Simulation summary

| Formula | System | Theory | Remark | Isotropic hyperfine parameter a for zirconium-91 [MHz] |
|---|---|---|---|---|
| m-ZrO<sub>2</sub> | substitutional Tc on the Zr site, charge +2, spin 1/2, about C1 symmetry, nucleus: Zr with 7 O at 2.04 to 2.27 Å, 3.44 Å from the atom with the most spin | hybrid DFT (HSE06) | hardly checked against measurements for such a metal; the isotropic part is numerically unsure by about 3 MHz; the isotropic part lacks core polarization | -14.1 |